Computed values

Compound & Space group & Theory & Result \\
\hline
Ca2Ag2Ge & C2/m & DFT (r2SCAN) & n(Ag 4d) per atom summed over filled states 9.8; occupied Ag 4d band center relative to the Fermi level -5.00 eV; n(Ge 4s) per atom summed over filled states 1.7; occupied Ge 4s band center relative to the Fermi level -8.26 eV; n(Ge 4p) per atom summed over filled states 3.9; occupied Ge 4p band center relative to the Fermi level -2.14 eV \\
Ti11Ni4 & P42/mnm & DFT (r2SCAN) & n(Ti 3d) per atom summed over filled states 3.0; occupied Ti 3d band center relative to the Fermi level -1.39 eV; n(Ni 3d) per atom summed over filled states 8.8; occupied Ni 3d band center relative to the Fermi level -2.36 eV \\
La-Ir-Pd compound La$_{4}$IrPd & P2$_{1}$/m & DFT (r2SCAN) & n(Pd 4d) per atom summed over filled states 9.2; occupied Pd 4d band center relative to the Fermi level -3.42 eV \\
Cl$_{4}$FGaK$_{2}$ & P4/mmm & r2SCAN+rVV10 & n(K 3p) per atom summed over filled states 6.0; DOS-weighted average of E − E$_{VBM}$ over occupied K 3p states -11.19 eV; n(Ga 4s) per atom summed over filled states 0.7; DOS-weighted average of E − E$_{VBM}$ over occupied Ga 4s states -6.82 eV; n(Ga 4p) per atom summed over filled states 0.8; DOS-weighted average of E − E$_{VBM}$ over occupied Ga 4p states -3.15 eV \\
BaPt3Ge2 & C2/m & DFT (r2SCAN) & n(Ge 4p) per atom summed over filled states 3.0; occupied Ge 4p band center relative to the Fermi level -4.06 eV \\
SrLaCuSe3 & Cmcm & r2SCAN+rVV10 & n(La 5d) per atom summed over filled states 1.9; n(La 4f) per atom summed over filled states 0.2; DOS-weighted average of E − E$_{VBM}$ over occupied La 4f states -1.35 eV; n(Cu 3d) per atom summed over filled states 9.8; DOS-weighted average of E − E$_{VBM}$ over occupied Cu 3d states -1.64 eV; n(Se 4p) per atom summed over filled states 4.9 \\
barium iridium tantalum oxide (Ba$_{2}$IrTaO$_{6}$) & Fm$\bar{3}$m & DFT (r2SCAN) & n(Ba 5p) per atom summed over filled states 5.9; DOS-weighted average of E − E$_{VBM}$ over occupied Ba 5p states -12.14 eV; n(Ir 5d) per atom summed over filled states 7.0; DOS-weighted average of E − E$_{VBM}$ over occupied Ir 5d states -2.75 eV; n(Ta 5d) per atom summed over filled states 2.5; DOS-weighted average of E − E$_{VBM}$ over occupied Ta 5d states -5.30 eV \\
La-Fe-Al compound La$_{2}$FeAl$_{3}$ & P6$_{3}$/mmc & DFT (r2SCAN) & n(La 5d) per atom summed over filled states 2.4; occupied La 5d band center relative to the Fermi level -2.05 eV; n(La 4f) per atom summed over filled states 0.2; occupied La 4f band center relative to the Fermi level -1.30 eV; n(Fe 3d) per atom summed over filled states 6.6; occupied Fe 3d band center relative to the Fermi level -2.57 eV \\
lanthanum copper oxide (La$_{2}$CuO$_{4}$) & Cmce & r2SCAN+U & n(La 5d) per atom summed over filled states 1.2; DOS-weighted average of E − E$_{VBM}$ over occupied La 5d states -2.82 eV; n(La 4f) per atom summed over filled states 0.2; DOS-weighted average of E − E$_{VBM}$ over occupied La 4f states -1.97 eV; n(Cu 3d) per atom summed over filled states 9.2; DOS-weighted average of E − E$_{VBM}$ over occupied Cu 3d states -3.49 eV \\
Ag-Zn-Ga compound Ag$_{4}$Zn$_{4}$Ga & I4/mmm & DFT (r2SCAN) & n(Ag 4d) per atom summed over filled states 9.8; occupied Ag 4d band center relative to the Fermi level -5.48 eV; n(Zn 3d) per atom summed over filled states 10; occupied Zn 3d band center relative to the Fermi level -7.89 eV; n(Ga 4s) per atom summed over filled states 1.5; occupied Ga 4s band center relative to the Fermi level -6.56 eV \\
Mg-Zn-Ga compound Mg$_{3}$Zn$_{6}$Ga$_{5}$ & Pmmn & DFT (r2SCAN) & n(Zn 3d) per atom summed over filled states 10; occupied Zn 3d band center relative to the Fermi level -8.05 eV; n(Ga 4s) per atom summed over filled states 1.5; occupied Ga 4s band center relative to the Fermi level -6.84 eV; n(Ga 4p) per atom summed over filled states 3.3; occupied Ga 4p band center relative to the Fermi level -3.55 eV \\
Pd-Cu compound Pd$_{7}$Cu$_{2}$ & P$\bar{3}$1m & DFT (r2SCAN) & n(Pd 4d) per atom summed over filled states 9.3; occupied Pd 4d band center relative to the Fermi level -2.57 eV; n(Cu 3d) per atom summed over filled states 9.8; occupied Cu 3d band center relative to the Fermi level -1.91 eV \\
BaCu(PO4)F & P212121 & DFT (r2SCAN) & n(Ba 5p) per atom summed over filled states 6.0; DOS-weighted average of E − E$_{VBM}$ over occupied Ba 5p states -11.19 eV; n(Cu 3d) per atom summed over filled states 9.2; DOS-weighted average of E − E$_{VBM}$ over occupied Cu 3d states -2.27 eV; n(P 3p) per atom summed over filled states 1.1; DOS-weighted average of E − E$_{VBM}$ over occupied P 3p states -5.95 eV \\
AsP$_{3}$Sc$_{6}$ & P2$_{1}$/m & DFT (r2SCAN) & n(Sc 3d) per atom summed over filled states 1.9; occupied Sc 3d band center relative to the Fermi level -2.11 eV; n(As 4s) per atom summed over filled states 1.6; occupied As 4s band center relative to the Fermi level -11.27 eV; n(As 4p) per atom summed over filled states 4.1; occupied As 4p band center relative to the Fermi level -3.22 eV \\
potassium sodium ruthenium oxide (K$_{3}$NaRu$_{2}$O$_{8}$) & C2/c & DFT (r2SCAN) & n(K 3p) per atom summed over filled states 6.0; DOS-weighted average of E − E$_{VBM}$ over occupied K 3p states -13.05 eV; n(Ru 4d) per atom summed over filled states 5.4; DOS-weighted average of E − E$_{VBM}$ over occupied Ru 4d states -5.77 eV; n(O 2p) per atom summed over filled states 4.8; DOS-weighted average of E − E$_{VBM}$ over occupied O 2p states -3.75 eV \\
Mg-Pd-In compound MgPdIn & I4mm & DFT (r2SCAN) & n(Pd 4d) per atom summed over filled states 9.5; occupied Pd 4d band center relative to the Fermi level -3.17 eV; n(In 5s) per atom summed over filled states 1.3; occupied In 5s band center relative to the Fermi level -5.81 eV; n(In 5p) per atom summed over filled states 2.6; occupied In 5p band center relative to the Fermi level -3.09 eV \\
La6FeSn2S14 & P3 & DFT (r2SCAN) & n(La 5d) per atom summed over filled states 1.7; n(La 4f) per atom summed over filled states 0.2; DOS-weighted average of E − E$_{VBM}$ over occupied La 4f states -2.28 eV; n(Fe 3d) per atom summed over filled states 6.3; DOS-weighted average of E − E$_{VBM}$ over occupied Fe 3d states -3.19 eV; n(Sn 5s) per atom summed over filled states 1.1 \\
V-Mo-Ni-Ir compound VMoNiIr & Pmmm & DFT (r2SCAN) & n(Ir 5d) per atom summed over filled states 7.9; occupied Ir 5d band center relative to the Fermi level -3.71 eV \\
ClH$_{2}$O$_{2}$Pu & P2$_{1}$/m & r2SCAN+U & n(H 1s) per atom summed over filled states 0.3; DOS-weighted average of E − E$_{VBM}$ over occupied H 1s states -7.45 eV; n(Cl 3p) per atom summed over filled states 5.5; DOS-weighted average of E − E$_{VBM}$ over occupied Cl 3p states -3.65 eV \\
O$_{5}$PTa & Cc & DFT (r2SCAN) & n(Ta 5d) per atom summed over filled states 2.3; DOS-weighted average of E − E$_{VBM}$ over occupied Ta 5d states -3.78 eV; n(P 3p) per atom summed over filled states 1.0; DOS-weighted average of E − E$_{VBM}$ over occupied P 3p states -5.35 eV; n(O 2p) per atom summed over filled states 4.9; DOS-weighted average of E − E$_{VBM}$ over occupied O 2p states -2.66 eV \\
yttrium aluminum telluride (YAlTe$_{3}$) & Ama2 & r2SCAN+rVV10 & n(Y 4d) per atom summed over filled states 1.8; n(Al 3p) per atom summed over filled states 1.8; n(Te 5s) per atom summed over filled states 1.7; DOS-weighted average of E − E$_{VBM}$ over occupied Te 5s states -10.67 eV; n(Te 5p) per atom summed over filled states 4.5; DOS-weighted average of E − E$_{VBM}$ over occupied Te 5p states -2.03 eV \\
AsBaO$_{6}$Ta & P312 & DFT (r2SCAN) & n(As 4p) per atom summed over filled states 1.1; DOS-weighted average of E − E$_{VBM}$ over occupied As 4p states -5.04 eV; n(O 2p) per atom summed over filled states 5.0; DOS-weighted average of E − E$_{VBM}$ over occupied O 2p states -2.10 eV \\
Sr2ZnGeN & P21/m & DFT (r2SCAN) & n(N 2p) per atom summed over filled states 4.8; occupied N 2p band center relative to the Fermi level -1.58 eV \\
BrCuP$_{4}$S$_{3}$ & P$\bar{1}$ & r2SCAN+rVV10 & n(Cu 3d) per atom summed over filled states 9.7; DOS-weighted average of E − E$_{VBM}$ over occupied Cu 3d states -1.82 eV; n(P 3p) per atom summed over filled states 3.2; n(S 3p) per atom summed over filled states 4.3; n(Br 4p) per atom summed over filled states 5.6; DOS-weighted average of E − E$_{VBM}$ over occupied Br 4p states -2.47 eV \\